Simulation summary

PBEsol gives a Zn interstitial defect (Zn_i) in diamond-cubic germanium (Fd-3m, no. 227) (zero net charge) (remark: from a small supercell, whose images affect the defect strongly; the host's gap nearly or wholly closes in this functional; sensitive to a small gap between the defect's levels) a stretching force constant between Zn and Ge (the 4 nearest Ge) of 3.0 eV/Å² and a stretching force constant between Zn and Ge (the 5th to 10th nearest Ge) of 1.2 eV/Å².